HSE06 gives a C vacancy near the 4H-SiC/nitrided SiO₂ interface, polar faces (1.3 Å into the 4H-SiC from interface 1, the Si face, (0001), of 4H-SiC against nitrided SiO2, at a site bonded to 4 Si) (remark: one site in one model; the defect moves or rebonds away from this site; this method missed its lab check) an E_vert(+2 → +1) − E_V in 4H-SiC of 2.28 eV, a reorganisation energy released in charge state +1 after vertical charge transition from +2 of 0.67 eV, an E_vert(+1 → +2) − E_V in 4H-SiC of 0.68 eV, a reorganisation energy released in charge state +2 after vertical charge transition from +1 of 0.93 eV and an offset ΔQ of the potential energy minima in the configuration coordinate diagram, +2/+1 of 2.3 amu^½ Å.